DFT results

PBE0-D3(BJ)//ωB97X-D3(BJ) predicts that the gas-phase dissociative electron attachment e⁻ + GeCl3(StBu) → GeCl3⁻ + StBu (remark: not checked against measurements) has a thermochemical threshold energy at 0 K of -0.71 eV.

B2GP-PLYP-D3(BJ)//ωB97X-D3(BJ) predicts that the gas-phase EI fragmentation pathway InH(NH3) + e⁻ → In(NH3) + H⁺ + 2e⁻ (remark: not checked against measurements) has a thermochemical threshold energy at 0 K of 16.04 eV.

r²SCAN-D4//ωB97X-D3(BJ) gives the gas-phase dissociative ionization e⁻ + HfF4(SMe2) → HfF4 + Me2S⁺ + 2 e⁻ (remark: not checked against measurements) a thermochemical threshold energy at 0 K of 9.16 eV.

CCSD(T)//ωB97X-D3(BJ) gives the gas-phase electron–WO2Br2 collision process yielding the WO2Br⁺ fragment ion, a neutral Br atom and 2 free electrons (remark: not checked against measurements; some of this molecule's thresholds have a large triples correction) a thermochemical threshold energy at 0 K of 13.20 eV.

ωB97M-V//ωB97X-D3(BJ) gives the gas-phase ion-pair formation e⁻ + TiEt → Ti⁺ + C2H5⁻ + e⁻ (remark: not checked against measurements; unsure, as CCSD(T) disagrees) a thermochemical threshold energy at 0 K of 8.66 eV.

B2GP-PLYP-D3(BJ)//ωB97X-D3(BJ) gives the gas-phase ion-pair formation e⁻ + GeH3(OiPr) → GeH3⁻ + OiPr⁺ (rearranged) + e⁻ (remark: not checked against measurements) a thermochemical threshold energy at 0 K of 7.89 eV.

PBE0-D3(BJ)//ωB97X-D3(BJ) predicts that the gas-phase electron–CrO2Br2 collision process yielding the CrO2Br⁺ fragment ion, a neutral Br atom and 2 free electrons (remark: not checked against measurements; a ground state's spin is unsure) has a thermochemical threshold energy at 0 K of 12.86 eV.

B2GP-PLYP-D3(BJ)//ωB97X-D3(BJ) predicts that the reaction SiFCl2I(g) + e⁻ → SiFClI⁺(g) + Cl⁻(g) + e⁻ (remark: not checked against measurements) has a thermochemical threshold energy at 0 K of 8.86 eV.

ωB97M-V//ωB97X-D3(BJ) gives the gas-phase dissociative ionization e⁻ + In(O2CH) → In + O2CH⁺ (rearranged) + 2 e⁻ (remark: not checked against measurements) a thermochemical threshold energy at 0 K of 11.95 eV.

r²SCAN-D4//ωB97X-D3(BJ) predicts that the gas-phase dissociative electron attachment e⁻ + SbCl2(NHMe) → SbCl(NHMe) + Cl⁻ (remark: not checked against measurements) has a thermochemical threshold energy at 0 K of -0.06 eV.

ωB97M-V//ωB97X-D3(BJ) predicts that the gas-phase ion-pair formation e⁻ + n-C5H12 → nBu⁺ (rearranged) + CH3⁻ + e⁻ (parent molecule: pentane) (remark: not checked against measurements) has a thermochemical threshold energy at 0 K of 10.68 eV.

B2GP-PLYP-D3(BJ)//ωB97X-D3(BJ) predicts that the gas-phase ion-pair formation e⁻ + InMe(SiH3) → InMe⁺ + SiH3⁻ + e⁻ (remark: not checked against measurements) has a thermochemical threshold energy at 0 K of 7.14 eV.

ωB97M-V//ωB97X-D3(BJ) predicts that the gas-phase dissociative electron attachment e⁻ + hfac → CF3CCHC(O)CF3 + O⁻ (parent molecule: the neutral radical of the hexafluoroacetylacetonato ligand) (remark: not checked against measurements) has a thermochemical threshold energy at 0 K of 3.96 eV.

r²SCAN-D4//ωB97X-D3(BJ) predicts that the gas-phase ion-pair formation e⁻ + Zn(MeCp)2 → Zn(MeCp)⁺ + MeCp⁻ + e⁻ (remark: not checked against measurements) has a thermochemical threshold energy at 0 K of 8.43 eV.

r²SCAN-D4//ωB97X-D3(BJ) predicts that the reaction GeF2(NH2)2(g) + e⁻ → GeF2(NH2)⁻(g) + NH2(g) (remark: not checked against measurements) has a thermochemical threshold energy at 0 K of 0.88 eV.

ωB97M-V//ωB97X-D3(BJ) predicts that the gas-phase dissociative ionization e⁻ + BCl2(OiPr) → BCl2 + OiPr⁺ (rearranged) + 2 e⁻ (remark: not checked against measurements) has a thermochemical threshold energy at 0 K of 11.52 eV.

CCSD(T)//ωB97X-D3(BJ) predicts that the gas-phase EI fragmentation pathway SiH3Cl + e⁻ → SiH3 + Cl⁺ + 2e⁻ (remark: not checked against measurements) has a thermochemical threshold energy at 0 K of 17.50 eV.

PBE0-D3(BJ)//ωB97X-D3(BJ) predicts that the gas-phase ion-pair formation e⁻ + AlMe2(NSi2H6) → AlMe2⁺ + NSi2H6⁻ + e⁻ (remark: not checked against measurements) has a thermochemical threshold energy at 0 K of 8.09 eV.

B2GP-PLYP-D3(BJ)//ωB97X-D3(BJ) gives the gas-phase ion-pair formation e⁻ + SnH2(NH2)2 → SnH(NH2)2⁺ + H⁻ + e⁻ (remark: not checked against measurements) a thermochemical threshold energy at 0 K of 9.05 eV.

PBE0-D3(BJ)//ωB97X-D3(BJ) gives the reaction AlFBr2(g) + e⁻ → AlBr2⁺(g) + F⁻(g) + e⁻ (remark: not checked against measurements) a thermochemical threshold energy at 0 K of 10.68 eV.

CCSD(T)//ωB97X-D3(BJ) predicts that the gas-phase dissociative electron attachment e⁻ + HCOOMe → CH2OCHO⁻ + H (parent molecule: methyl formate) (remark: not checked against measurements) has a thermochemical threshold energy at 0 K of 3.44 eV.

ωB97M-V//ωB97X-D3(BJ) gives the gas-phase ion-pair formation e⁻ + Ta(NMe2) → Ta⁺ + NMe2⁻ + e⁻ (remark: not checked against measurements; an atom's spin-orbit lowering may be too small) a thermochemical threshold energy at 0 K of 10.65 eV.

ωB97M-V//ωB97X-D3(BJ) gives gas-phase MoO⁺ production via e⁻ + MoO(OH) → MoO⁺ + OH + 2e⁻ (remark: not checked against measurements; a ground state's spin is unsure) a thermochemical threshold energy at 0 K of 12.49 eV.

r²SCAN-D4//ωB97X-D3(BJ) gives the gas-phase ion-pair formation e⁻ + P(vinyl)2 → P(vinyl)⁻ (rearranged) + C2H3⁺ + e⁻ (remark: not checked against measurements) a thermochemical threshold energy at 0 K of 11.05 eV.